Simulation summary

1. SrIrSiO6 in P312, no. 149: r2SCAN meta-GGA mean Sr Bader volume 17.5 Å³, mean Ir Bader volume 11.0 Å³, mean Si Bader volume 2.5 Å³, mean O Bader volume 13.9 Å³
2. MgZrNi4 in F-43m, no. 216: r2SCAN meta-GGA Zr 4d orbital occupancy per atom 3.4, Zr 4d-band center vs. E_F (occupied states) -2.77 eV, Ni 3d orbital occupancy per atom 8.9, Ni 3d-band center vs. E_F (occupied states) -2.14 eV
3. C22H26F6N6O8PtS2 in P-1: r²SCAN+rVV10 electric field gradient V_zz at S 2.42 ×10²¹ V/m², EFG asymmetry (S) 0.51, S quadrupolar coupling constant C_Q (absolute value) 4.05 MHz, highest ν_NQR(S) 2.11 MHz
4. hafnium monoboride in Cmcm, no. 63: r2SCAN meta-GGA mean atomic volume 12.9 Å3/atom
5. K2CeI6 in R-3, no. 148: r²SCAN+rVV10 calculated band-gap energy 1.11 eV
6. RbGdHgS3 in Cmcm, no. 63: r²SCAN+rVV10 normalized first moment of the occupied Hg 5d projected density of states about the VBM -6.51 eV, S 3p orbital occupancy per atom 4.9, normalized first moment of the occupied S 3p projected density of states about the VBM -1.62 eV
7. Y3Al4Sn2 in C2/m, no. 12: r2SCAN meta-GGA ε′(633 nm) 1.5, imaginary part of the dielectric function at 633 nm 27
8. Sc4CoSb in C2/c, no. 15: r2SCAN meta-GGA magnitude of the Co spin magnetic moment with spin-orbit coupling 0.24 μB, net spin moment with SOC 0.35 μB per formula unit
9. Ca3HfPd4 in P4/mmm, no. 123: r2SCAN meta-GGA color coordinate L* 82, a* 5, yellowness (b*) 16, CIELAB chroma C* 17
10. thallium(I) tetrachlorogallate in P2_1/m, no. 11: r²SCAN+rVV10 mean Tl Bader volume 31.1 Å³, mean Ga Bader volume 10.9 Å³, mean Cl Bader volume 32.8 Å³
11. Rb2TlSb in P2_1/m, no. 11: r²SCAN+rVV10 shifted to the HSE06 gap calculated E_onset − E_g 0.02 eV, direct-transition absorption onset at α = 10 × 10⁴ cm⁻¹ 1.55 eV, coefficient of direct absorption for 589 nm light 24 per μm, ideal solar conversion efficiency of a 0.5 micron thick PV cell without phonon-assisted absorption 28.6 %
12. Sc4RhIr2Ga in R-3m, no. 166: r2SCAN meta-GGA imaginary part of the dielectric constant due to interband transitions at 3 eV 8.7, imaginary part of the dielectric constant due to interband transitions at 5 eV 13